* Nb4TiCN4 (#187): HSE12s+SOC volume 10.5 Å³ per atom
* WMo3S6Te2 (#156): r2SCAN+rVV10 volume 19.8 Å³ per atom